DFT results

formula & method & band gap by HSE06 with spin-orbit coupling [eV] & inversion energy by HSE06 (negative if inverted) [eV] \\
\hline
monoclinic nickel diphosphide & HSE06 with spin-orbit coupling & 1.10 & 1.69 \\